Computed values

According to MACE-MPA-0 (machine-learned potential), ordered CrW0.5Mo0.5N2 (space group P3m1) (P3m1 ordered phase, 4% dissimilar pairs) has an energy relative to the P3m1 ordering with 9% unlike pairs of 6.255 meV atom⁻¹.